{"formula": "IrSn3Pb intermetallic", "sg": "Aem2, #39", "xc": "DFT-LDA", "remark": "doubtful: it includes the strain energy of another functional's geometry", "E_mix (ref. IrSn4 and IrPb4, both P4/nbm) [meV atom⁻¹]": 12.76}